Calculated properties

SCAN run on ZnIn2Se4 (zinc indium selenide) (space group Aem2, No. 39) finished: calculated E_gap = 1.31 eV [observed: ZnIn2Se4 (phase not stated): band gap = 1.82 eV (one of three discrepant reported values)]